First-principles data

Crystal & Space group & Theory & Remark & Energy of mixing from Sr3CoC3N3 and Sr3CoC3P3 in the P63/m structure [meV/atom] \\
\hline
Sr6Co2C6P5N & Pm, #6 & LDA & doubtful: it includes the strain energy of another functional's geometry & 12.74 \\